First-principles data

Crystal, Space group, Case, Method, Result, expt.
La2Rh9Ga6, P6/mmm, -, r2SCAN, mean atomic volume 18 Å3/atom, -
lead hydroxide, Fdd2, -, PBE, theoretical smallest valence-to-conduction band separation at the same k-point 3.65 eV, -
Rh3CuBe2, P4/mmm, -, r2SCAN, mean atomic volume 11 Å3/atom, -
AcTeBr, Pnma, "gap: HSE06, wavelength: 589, thickness: 500", "r2SCAN+D4 with independent particles and HSE06's gap, at long wavelengths", n(0) (IPA) 2.55; independent-particle birefringence Δn in the long-wavelength limit 0.074, -
calcium magnesium silicide, Pnma, -, LAK, calculated density 2.27 g/cm3; E_hull (compound itself excluded from the hull) -77 meV atom⁻¹, -
Ni2TlAs2, I4/mmm, -, r2SCAN+rVV10, E_form -0.2 eV/atom, -
NaCdF3, R3c, -, HSE06, theoretical smallest valence-to-conduction band separation at the same k-point 5.59 eV, -
Mn3Pd2Pt, P4/mmm, -, PBE, E_form -0.3 eV/atom, -
NaCu2Sb2, I4/mmm, -, r2SCAN+rVV10, calculated density 6.24 g/cm3; E_hull (compound itself excluded from the hull) 44 meV atom⁻¹; E_coh 3.13 eV/atom; total density of states (TDOS) at EF 0.22 per eV per atom, -
CsFeTiO4, F-43m, -, r2SCAN, calculated density 3.33 g/cm3; E_coh 5.51 eV/atom, -
Hf5IrAu4, P4/n, -, PBE, E_form -0.5 eV/atom, -
TlAsTe2, I4_1md, -, r2SCAN+rVV10, theoretical band gap 0.6 eV, TlAsTe2 (amorphous): optical gap = 0.62 eV (300 K)
ZrO2, P42/nmc, -, evGW0, theoretical band gap 6.3 eV, band gap = 5.8 eV (tetragonal)
Fe2PdBr8, C2/m, -, r2SCAN+U+rVV10, theoretical smallest valence-to-conduction band separation at the same k-point 1.36 eV, -
LuThNbO6, Imm2, -, r2SCAN, calculated density 9.05 g/cm3; E_hull (compound itself excluded from the hull) 206 meV atom⁻¹; E_coh 7.23 eV/atom, -
Ca3MoO6, R-3, -, r2SCAN, calculated density 3.76 g/cm3; E_hull (compound itself excluded from the hull) -1 meV atom⁻¹; E_coh 5.83 eV/atom, -
ZnSiSb2, I-42d, -, r2SCAN, E_form 0.0 eV/atom, -
cesium borohydride, F-43m, -, AFQMC on cohesion (with the RPA's size correction), atomisation energy per atom calculated with AFQMC 3.16 eV/atom; relative correlation contribution to the cohesive energy 22 %, -
Na2AgLuCl6, P2_1/c, -, HSE06, theoretical smallest valence-to-conduction band separation at the same k-point 5.29 eV, -
Ca3In2As4, Pnnm, -, HSE06, theoretical smallest valence-to-conduction band separation at the same k-point 0.86 eV, -
NbMnH7, C2/c, -, r2SCAN, maximum local magnetic moment 3.61 μB; magnetization 0.00 T; magnetic energy difference ΔE = E_other − EFM (lowest-energy other order) -155 meV per magnetic atom, -
Cs3SnF5, Cm, -, r2SCAN, magnetic moment per atom 0.0 μB per atom, -
ZrNbI4Br, P-1, -, r2SCAN+D4, calculated density 5.47 g/cm3; E_hull (compound itself excluded from the hull) 16 meV atom⁻¹, -
HfNbIr2Si2, Pmn21, -, r2SCAN, magnetic moment per atom 0.0 μB per atom, -